Simulation summary

Formula & Symmetry & Theory & Remark & m$_e$* [m0] \\
\hline
MgZrTe2 & P63/mmc & MS2 & doubtful: the gap is so narrow that the bands may be inverted & 0.58 \\